DFT results

Formula & Space group & System & Method & Result \\
\hline
hexagonal W3Bi2O12 & P63, no. 173 & (10-10) surface & r²SCAN+U+rVV10 & surface energy 0.7 J/m² \\
monoclinic Co2LaNaO5 & P21/m, no. 11 & - & r²SCAN+U & shear modulus 64 GPa; Young's modulus 170 GPa \\